First-principles data

[sX-LDA] CsRbLi4BiSb [Pmm2] (remark: doubtful: it includes the strain energy of another functional's geometry): mixing enthalpy with respect to Pmm2 CsRbLi4Sb2 and Pmm2 CsRbLi4Bi2 = 0.243 meV per atom